First-principles data

Rh(111) surface under thermal ALD of Rh with RhCl3 and 1,3-cyclohexadiene supplied in turn, doses: 10 Pa for 2 s then 100 Pa for 10 s, with 5 s purges, chd: 1,3-cyclohexadiene by a mean-field microkinetic model on RPBE//rev-vdW-DF2 (worse than guessing on published processes) (remark: this model missed its lab check; unlimited, CVD-like growth from an endless supply of gas) => net Rh loading per cycle at T = 200 °C 2.0 atoms/nm², net Rh loading per cycle at T = 300 °C 40 atoms/nm², net Rh loading per cycle at T = 400 °C 960 atoms/nm²